DFT results

Calculations on gaseous Co(vtms)(CO)2(NO) (name: dicarbonyl(nitrosyl)(vinyltrimethylsilane)cobalt) with r2SCAN-D4//ωB97X-D3(BJ) (remark: not checked against measurements; the double hybrid and the other functionals disagree) yield a vertical first electron affinity of 0.64 eV.